1. the reaction NH3* + Cl* → NH2* + HCl* on Al/Cu-terminated θ-CuAl2(101): rev-vdW-DF2 nitrogen-hydrogen distance in the activated complex (bond being broken) 1.82 Å, r(H···Cl) of the newly forming bond in the transition structure 1.35 Å, abs(ν_imag) at the TS, rigid slab 133 cm⁻¹, q_ads(TS), net Bader charge -0.79 e, ZPE(TS) − ZPE(reactant state) -0.14 eV
2. the reaction Hf(NH3)I2* → Hf(NH2)I2* + H* on Hf/N-terminated HfN(100): rev-vdW-DF2 (remark: the barrier may be too low, as DFT didn't follow the whole path) nitrogen-hydrogen distance in the activated complex (bond being broken) 1.37 Å, abs(ν_imag) at the TS, rigid slab 1284 cm⁻¹, q_ads(TS), net Bader charge -0.38 e, ZPE(TS) − ZPE(reactant state) -0.19 eV